Computed values

α-cristobalite SiO2(101) with 4.9 single silanols per nm², band of the O-H stretch of hydrogen-bonded OH bonded to Al and Si (one mode per cell) at the reacting site after the step O-SiMe3* + AlCl3 → O-AlCl2* + SiMe3Cl (earlier: SiMe3(NMe2) binds at O-H and loses NMe2 as HNMe2), 1.6 nm² cell; rev-vdW-DF2 (remark: the product may have lower forms); mean length of the bonds involved in the stretch: 1.008 Å